compound; space group; theory; result
Sc6MoAs2; P-62m; r²SCAN; "electrons per atom (filled shells, As 4p) 4.2; band centre from the Fermi level (filled shells, As 4p) -3.54 eV"
BaNiZn₄; #71; r²SCAN; "electrons per atom (filled shells, Ba 5p) 6.0; band centre from the Fermi level (filled shells, Ba 5p) -14.00 eV; electrons per atom (filled shells, Ni 3d) 9.1; band centre from the Fermi level (filled shells, Ni 3d) -1.96 eV; electrons per atom (filled shells, Zn 3d) 10; band centre from the Fermi level (filled shells, Zn 3d) -7.33 eV"
Cu₂ZnSnSe₃S; #8; r²SCAN; "electrons per atom (filled shells, Sn 5p) 2.0; electrons per atom (filled shells, Se 4p) 4.8; band centre from the Fermi level (filled shells, Se 4p) -3.80 eV; electrons per atom (filled shells, S 3p) 4.9; band centre from the Fermi level (filled shells, S 3p) -4.36 eV"
V(C₄O₄)(OH)·3H₂O; #2; r²SCAN+U+rVV10; "electrons per atom (filled shells, V 3d) 3.1; band centre from the valence band top (filled shells, V 3d) -2.29 eV; electrons per atom (filled shells, H 1s) 0.4; band centre from the valence band top (filled shells, H 1s) -8.53 eV; electrons per atom (filled shells, C 2p) 2.2; band centre from the valence band top (filled shells, C 2p) -6.41 eV"
Ca3MgCu2; C2/m; r²SCAN; "electrons per atom (filled shells, Cu 3d) 9.9; band centre from the Fermi level (filled shells, Cu 3d) -3.18 eV"
Li₃Tl(NO₃)₄; #155; r²SCAN; "electrons per atom (filled shells, O 2p) 4.5; band centre from the valence band top (filled shells, O 2p) -3.51 eV"
LaNiO2; P4/mmm; r²SCAN+U; "electrons per atom (filled shells, La 5d) 1.3; band centre from the Fermi level (filled shells, La 5d) -4.62 eV; electrons per atom (filled shells, La 4f) 0.2; band centre from the Fermi level (filled shells, La 4f) -3.70 eV; electrons per atom (filled shells, Ni 3d) 8.6; band centre from the Fermi level (filled shells, Ni 3d) -2.63 eV"
Na3GaB4O9; P21/m; r²SCAN; "electrons per atom (filled shells, Ga 4s) 0.5; band centre from the valence band top (filled shells, Ga 4s) -5.98 eV; electrons per atom (filled shells, Ga 4p) 0.8; band centre from the valence band top (filled shells, Ga 4p) -3.69 eV; electrons per atom (filled shells, B 2p) 1.1; band centre from the valence band top (filled shells, B 2p) -4.83 eV"
Ba₄Nb₂TcO₁₂; #160; r²SCAN; "electrons per atom (filled shells, O 2p) 5.0; band centre from the valence band top (filled shells, O 2p) -3.46 eV"
ScTiCu₄ZnGa; #123; r²SCAN; "electrons per atom (filled shells, Sc 3d) 2.2; band centre from the Fermi level (filled shells, Sc 3d) -2.22 eV; electrons per atom (filled shells, Ti 3d) 3.1; band centre from the Fermi level (filled shells, Ti 3d) -2.01 eV; electrons per atom (filled shells, Cu 3d) 9.7; band centre from the Fermi level (filled shells, Cu 3d) -3.51 eV"
NpPt₆B₂; #191; r²SCAN; "electrons per atom (filled shells, B 2p) 2.5; band centre from the Fermi level (filled shells, B 2p) -5.60 eV"
ZrPdAgIn; F-43m; r²SCAN; "electrons per atom (filled shells, In 5s) 1.2; band centre from the Fermi level (filled shells, In 5s) -6.37 eV; electrons per atom (filled shells, In 5p) 2.6; band centre from the Fermi level (filled shells, In 5p) -2.85 eV"